Pt5Se8Te2 in P-3m1, neutral platinum monovacancy (V_Pt) (site 2 of 3), 45-atom host supercell, chemical potentials taken from the elemental phases by PET-OMat-S (machine-learned potential) (remark: doubtful: it includes the strain energy of another functional's geometry) → formation energy 2.20 eV